Task: estimate the r²SCAN+rVV10 result for BCN (Imm2).
Answer: theoretical Kane energy E_P of the lowest direct interband transition 1.44 eV

Q: What does r²SCAN give for As2O5 (P212121) (gap: G0W0, wavelength: 230, thickness: 500)?
A: The theoretical Kane energy E_P of the lowest direct interband transition is 0.00 eV.

Q: What does r²SCAN+rVV10 give for BiSCl (Pnma)?
A: The theoretical Kane energy E_P of the lowest direct interband transition is 0.00 eV and the theoretical blueshift of the optical absorption onset from the electronic band gap is 0.25 eV.

Q: What does r²SCAN+rVV10 give for BaKPS₄ (Pnma)?
A: The theoretical Kane energy E_P of the lowest direct interband transition is 0.03 eV.